DFT results

[PBEsol] SiC (space group P3m1), +3% [0001] uniaxial strain, lateral dimensions fixed: static dielectric constant ε_0 = 11; vs expt.: unstrained SiC (phase not stated): static permittivity = 9.7 (298 K)
[PBEsol] ordered Ge₀.₅Si₀.₅C (space group P3m1), (0001)-plane biaxial strain: +2%: static dielectric constant ε_0 = 11
[PBE] ordered Sc₀.₅In₀.₅N (space group P3m1), under biaxial strain of +3.6% in the (0001) plane, other dimensions fixed (remark: doubtful): static dielectric constant ε_0 = 15
[PBEsol] GaAl2P3 (space group I-4m2), -2% biaxial strain in the (100) plane: static dielectric constant ε_0 = 11
[PBEsol] ordered ZnSe₀.₅Te₀.₅ (space group P-4m2) (remark: doubtful): static dielectric constant ε_0 = 11
[PBE] ordered Sc₀.₅Ga₀.₅N (space group R-3m), under biaxial strain of +1% in the (0001) plane, other dimensions fixed: static dielectric constant ε_0 = 61
[PBEsol] ordered Si₀.₂₅Ge₀.₇₅C (space group P-43m), under biaxial strain of +3% in the (111) plane, other dimensions fixed: static dielectric constant ε_0 = 11
[PBE] TiSiC₂ (space group P6₃mc) (remark: doubtful): static dielectric constant ε_0 = 24
[LDA] cubic BaZrO₃ (space group Pm-3m), ε_[111] = +1.6%, uniaxial (remark: doubtful): static dielectric constant ε_0 = 58; vs expt.: unstrained BaZrO3 (perovskite, Pm-3m): static permittivity = 43 (298 K)
[PBE] Na₂HCl (space group R-3m), (10-10)-plane biaxial strain: -1%: static dielectric constant ε_0 = 10
[PBE] tetragonal PbTiO₃, ε_[110] = +1.5%, uniaxial: static dielectric constant ε_0 = 36; vs expt.: unstrained PbTiO3 (P4mm): static permittivity = 200 (ceramic, approximate)
[PBE] hexagonal La₂O₃ (space group P-3m1): static dielectric constant ε_0 = 31; vs expt.: static permittivity = 30 (approximate value)